Computed values

half-Heusler ScNiBi / PET-OMAD-S (machine-learned potential) / volume: 19.5 Å³ per atom
TaRu5 (Cmmm) / r²SCAN / density: 13.32 g/cm³ / mean distance to the nearest neighbour: 2.639 Å / lattice constant a: 3.829 Å / lattice constant b: 11.75 Å / lattice constant c: 3.805 Å / mean distance from the Ru site to its 12 nearest neighbours: 2.715 Å
InAlPSb (P3m1), on the lattice of InAlAsSb / BLYP / calculated band gap: 0.00 eV
scandium niobate (ScNbO4) (C2/m), (001) plane strained biaxially by +2.4% / HSE06 / lowest optical phonon at the zone centre (negative if imaginary): -60.70 cm⁻¹
chalcopyrite ZnGeP2 (I-42d) / r²SCAN / static dielectric constant: 12.2; vs measured: static permittivity 11.48 (chalcopyrite)
Zr2VN (Immm) / HISS / density of states within about 0.2 eV of the Fermi level: 0.700 states/eV per atom / mean Fermi velocity: 3.221 10⁵ m/s
Mg5Se2Te3 (I-4m2) / TM / volume: 30.0 Å³ per atom
Ca2AuO2Br (R-3m), (0001) plane strained biaxially by -3% / r²SCAN / volume: 19.0 Å³ per atom